Simulation summary

Task: estimate the vdW-DF-cx result for In3S4 (Cmmm) (-3% uniaxial strain along [010], other dimensions held).
Answer: density of states within about 0.2 eV of the Fermi level 0.138 states/eV per atom and uniaxial stress, positive in tension -4.077 GPa

Task: estimate the r²SCAN result for Ca4RhAl3 (Pmm2, #25) (keeping the Ca4RhGa3 lattice).
Answer: density of states within about 0.2 eV of the Fermi level 0.558 states/eV per atom

Q: What does PBEsol give for Sc4Sn3Ge (Pmm2, #25) (-3% [001] uniaxial strain, lateral dimensions fixed)?
A: The density of states within about 0.2 eV of the Fermi level is 0.579 states/eV per atom, the energy relative to the unstrained cell is 12.68 meV/atom and the uniaxial stress, positive in tension is -6.214 GPa.

Q: What does r²SCAN-L give for GeSi7C2 (Imm2, #44) (sheared by +2.25% between the [010] and [001] axes)?
A: The density of states within about 0.2 eV of the Fermi level is 0.053 states/eV per atom.

Task: estimate the GAM result for Zr3In2Ga (P4/mmm, #123) (-2.25% [100] uniaxial strain, lateral dimensions fixed).
Answer: density of states within about 0.2 eV of the Fermi level 0.798 states/eV per atom, energy relative to the unstrained cell 7.285 meV/atom and uniaxial stress, positive in tension -4.454 GPa

Task: estimate the optB86b-vdW result for Au2NiSn (P4/mmm, #123).
Answer: density of states within about 0.2 eV of the Fermi level 0.670 states/eV per atom and mean Fermi velocity 4.971 10⁵ m/s

Q: What does MS-PBEl give for BaNbS3 (Pm-3m, #221) ((001) plane strained biaxially by +1.5%, remaining dimensions unchanged)?
A: The density of states within about 0.2 eV of the Fermi level is 0.297 states/eV per atom, the energy relative to the unstrained cell is 5.622 meV/atom and the mean in-plane stress, positive in tension is 2.684 GPa.

Q: What does LDA give for TaNb2WC4 (R3m, #160)?
A: The density of states within about 0.2 eV of the Fermi level is 0.347 states/eV per atom.